LiBiPb2O6 [P4/mmm] was studied in LDA (remark: doubtful: it includes the strain energy of another functional's geometry), where its energy of formation equals -1.11 eV per atom.

SnPbS2 [Imma] was studied in PBEsol, where its energy of formation equals -0.50 eV per atom.

Within MACE-MPA-0 (machine-learned potential), B$_{2}$CoNi [P4/mmm, no. 123] is found to have an energy of formation of -0.10 eV per atom.

Zn$_{2}$PH [P$\bar{6}$m2, no. 187] was studied in LDA, where its energy of formation equals 0.12 eV per atom.

Within LDA, Pb$_{5}$C$_{4}$Ge [R3m, no. 160] is found to have an energy of formation of 1.39 eV per atom.

Within PET-OMAD-S (machine-learned potential), Zn$_{3}$Ag$_{3}$AsP$_{2}$ [P$\bar{6}$, no. 174] is found to have an energy of formation of 0.16 eV per atom.

the Fe-Co-Ni compound Fe$_{2}$Co$_{3}$Ni$_{3}$ [P$\bar{4}$m2, no. 115] was studied in RPBE (remark: doubtful: it includes the strain energy of another functional's geometry), where its energy of formation equals -0.05 eV per atom.

LaCo$_{2}$GeSi [I4mm, no. 107] was studied in PBE, where its energy of formation equals -0.66 eV per atom.

Within PBEsol, an ultrathin sheet of arsenic triselenide (As$_{2}$Se$_{3}$) is found to have an energy of formation of 0.03 eV per atom.

Within PBEsol, Pb2SnTiO6 [P4/mmm] is found to have an energy of formation of -1.88 eV per atom.

CdCu2 [I4/mmm] was studied in r2SCAN, where its energy of formation equals 0.06 eV per atom. Measurements on CdCu2 (MgZn2 type (C14), P63/mmc) find a formation enthalpy of -6.4 kJ/mol (298 K).

the aluminum carbide Al$_{6}$C$_{5}$ [C2/m, no. 12] was studied in SevenNet-0 (machine-learned potential), where its energy of formation equals 0.28 eV per atom.

Within rev-vdW-DF2, lead selenide (PbSe) [I4/mmm, no. 139] is found to have an energy of formation of -0.57 eV per atom. As measured, PbSe (Fm-3m) has a formation enthalpy of -102.9 kJ/mol (298 K).

the indium lead iodide InPbI$_{3}$ [Cmcm, no. 63] was studied in WC (remark: doubtful: it includes the strain energy of another functional's geometry), where its energy of formation equals -0.70 eV per atom.

Within r2SCAN, the yttrium molybdenum silicide YMoSi [P4/nmm, no. 129] (remark: doubtful: it includes the strain energy of another functional's geometry) is found to have an energy of formation of -0.56 eV per atom.

Within PBEsol, L12 AuCu$_{3}$ [Pm$\bar{3}$m, no. 221] is found to have an energy of formation of -0.02 eV per atom. Experiment gives it a formation enthalpy of -0.0694 eV/atom (L12).

Within PET-OMat-S (machine-learned potential), the cadmium mercury zinc telluride CdHgZn$_{2}$Te$_{4}$ [Cm, no. 8] is found to have an energy of formation of -0.38 eV per atom.

the Mo-Rh-Ir compound MoRhIr$_{2}$ [P3m1, no. 156] was studied in PBEsol, where its energy of formation equals -0.12 eV per atom.

Within MS2, the indium gallium arsenide In$_{2}$GaAs$_{3}$ [P3m1, no. 156] (remark: doubtful: it includes the strain energy of another functional's geometry) is found to have an energy of formation of -0.24 eV per atom.

LiAgGeO$_{3}$ [Pmm2, no. 25] was studied in LDA (remark: doubtful: it includes the strain energy of another functional's geometry), where its energy of formation equals -1.49 eV per atom.

Within r²SCAN+D3(BJ), Ga$_{2}$AsN$_{3}$ [R3, no. 146] (remark: doubtful: it includes the strain energy of another functional's geometry) is found to have an energy of formation of 0.09 eV per atom.

Within PBE, In2AlAs3 [Cm] (Cm order) is found to have an energy of formation of -0.31 eV per atom.

Within MACE-MPA-0 (machine-learned potential), the manganese cobalt antimonide MnCoSb$_{4}$ [P2/m, no. 10] is found to have an energy of formation of -0.11 eV per atom.

Within PBEsol, the hafnium niobium titanium silicide HfNbTi$_{2}$Si$_{4}$ [Pmmm, no. 47] is found to have an energy of formation of -0.53 eV per atom.